a film of R-3m LiPb (11-20) on P6/mmm LaCu2 (10-11) was studied in r2SCAN+rVV10, where its work of separation equals 1.41 J/m^2, its shortest nearest-neighbor distance across the interface equals 2.58 Å and its Φ(LiPb) − Φ(LaCu2) equals 0.651 eV.
a film of P4_2/mnm NiF2 (100) on P4_2/nmc ZrO2 (100) was studied in r2SCAN+rVV10, where its work of separation equals 1.08 J/m^2, its shortest nearest-neighbor distance across the interface equals 1.90 Å and its interface dipole barrier equals 2.31 eV.
a film of Im-3m W (110) on Pm-3m HfRu (110) was studied in r2SCAN+rVV10, where its work of separation equals 6.07 J/m^2, its shortest nearest-neighbor distance across the interface equals 2.75 Å and its Φ(W) − Φ(HfRu) equals 0.390 eV.
Within r2SCAN+rVV10, a film of I4_1/amd ScVO4 (110) on Pmn2_1 Cu2HgSiS4 (110) is found to have a work of separation of 0.407 J/m^2, a shortest nearest-neighbor distance across the interface of 2.09 Å and an interface dipole barrier of 0.289 eV.